First-principles data

formula; system; functional; remark; energy relative to the preferred form with site symmetry m [eV]; average first-shell distance around tellurium [angstrom]; minimum nearest-neighbor bond length d_min of Te [angstrom]; maximum nearest-neighbor (NN) distance d_max of Te [angstrom]; distance of Te from the ideal lattice position [angstrom]
4H-SiC (space group P6₃mc) in which Te replaces 2.78% of the Si atoms (1.3×10²¹ cm⁻³); periodic array of neutral dopants, site beside 4 C (quasi-cubic), at the undoped r2SCAN lattice, third-lowest competing form, site symmetry 3m; r2SCAN; not checked against measurements; 0.30; 2.122; 2.121; 2.123; 0.01